First-principles data

bixbyite indium oxide, Cu$_{In}$ defect, charge -1, spin 1/2, on the In site with 6 O at a mean 2.19 Å, about C2 symmetry, nucleus: In with 6 O at 2.15 to 2.23 Å, 3.29 Å from the atom with the most spin, mean of 2 alike by DFT-HSE06 (remark: the isotropic part lacks core polarization) → smallest-magnitude principal component of the indium-115 hyperfine interaction -26.9 MHz, principal ¹¹⁵In hyperfine coupling constant of intermediate magnitude -28.2 MHz, A(¹¹⁵In) principal value (largest in magnitude) -28.5 MHz
monoclinic InGaZnO$_4$ (IGZO) [P2/m], Zn$_{In}$ defect, Ga and Zn ordered in rows, charge 0, spin 1/2, on the In site with 6 O at a mean 2.19 Å, about C2h symmetry, nucleus: In with 6 O at 2.16 to 2.23 Å, 2.18 Å from the atom with the most spin, mean of 2 alike by DFT-HSE06 (remark: the isotropic part lacks core polarization) → smallest-magnitude principal component of the indium-115 hyperfine interaction -63.5 MHz, principal ¹¹⁵In hyperfine coupling constant of intermediate magnitude -65.4 MHz, A(¹¹⁵In) principal value (largest in magnitude) -66.0 MHz